[HSE06@PBE] ordered In0.5Ga0.5P0.5As0.5 (space group P3m1): computed minimum direct band gap = 0.828 eV
[LDA (VWN)] HgBr (space group I4/mmm): computed minimum direct band gap = 2.436 eV